Simulation summary

Nb₆VPd (I4/mmm), Pt-on-Pd substitution (Pt_Pd), substitution level 1/4
functional: N12
electronic density of states near the Fermi level (within about 0.4 eV): 1.064 states/eV per atom

In8N5As3 (P3m1), Pb substituting for In (site 2 of 8), 1 in 24
functional: PBEsol
electronic density of states near the Fermi level (within about 0.4 eV): 0.147 states/eV per atom

L12 PdCu₃, Nb-on-Pd substitution (Nb_Pd), substitution level 1/8
functional: HSE06
electronic density of states near the Fermi level (within about 0.4 eV): 0.279 states/eV per atom

Cr₂AgS₄ (I4₁/amd)
functional: r²SCAN
electronic density of states near the Fermi level (within about 0.4 eV): 0.382 states/eV per atom
degree of spin polarisation around E_F: 61.39 %
highest spin magnetic moment among all atomic sites: 2.845 μB

BaPd₂Al (R3̄m), Pb-on-Al substitution (Pb_Al), substitution level 1/8
functional: vdW-DF3-opt2
electronic density of states near the Fermi level (within about 0.4 eV): 0.491 states/eV per atom

TiAg₅ (P4/mmm)
functional: optB88-vdW
electronic density of states near the Fermi level (within about 0.4 eV): 0.654 states/eV per atom

antiperovskite PdCu₃N, Pb-on-Pd substitution (Pb_Pd), substitution level 1/8
functional: BEEF-vdW
electronic density of states near the Fermi level (within about 0.4 eV): 0.213 states/eV per atom

Y2Ru3CoSi4 (P-4m2)
functional: r²SCAN
electronic density of states near the Fermi level (within about 0.4 eV): 0.455 states/eV per atom

Ti₃Zn₂N (P4₁32), neutral Ti vacancy (V_Ti), cell size N_atoms = 24
functional: HSE06
electronic density of states near the Fermi level (within about 0.4 eV): 0.611 states/eV per atom

Y2Sc2CSb2 (I4/mmm), neutral C vacancy, 35-atom cell
functional: HSE06
electronic density of states near the Fermi level (within about 0.4 eV): 0.694 states/eV per atom

Ba₅Sn₂Bi (Fmmm), Pb-on-Bi substitution (Pb_Bi), substitution level 1/4
functional: PBEsol
electronic density of states near the Fermi level (within about 0.4 eV): 0.583 states/eV per atom

IrCoNi₄Al₆ (Fmm2), Si-on-Al substitution (Si_Al) (next to 6 Al, 2 Co, 2 Ir and 4 Ni), substitution level 1/12
functional: HSE06
electronic density of states near the Fermi level (within about 0.4 eV): 0.310 states/eV per atom

Ba2Sr2Cu (P4/mmm), neutral Cu vacancy, 30-atom cell
functional: r2SCAN+rVV10
electronic density of states near the Fermi level (within about 0.4 eV): 1.111 states/eV per atom

ScPdNiGa (F4̄3m), Ti-on-Sc substitution (Ti_Sc), substitution level 1/8
functional: PBEsol
electronic density of states near the Fermi level (within about 0.4 eV): 0.607 states/eV per atom

Zr₃V₂C₅ (C2/m), N-on-C substitution (N_C) (next to 3 V and 3 Zr), substitution level 1/15
functional: HISS
remark: doubtful: the cell isn't fully relaxed
electronic density of states near the Fermi level (within about 0.4 eV): 0.193 states/eV per atom

La₃RhPt₂In₃ (P31m)
functional: r²SCAN
electronic density of states near the Fermi level (within about 0.4 eV): 0.678 states/eV per atom